oxygen on Ni(111), after 30 L of O2 at 200 K
functional: kinetic Monte Carlo on r²SCAN (VASP)
oxygen coverage: 0.44 ML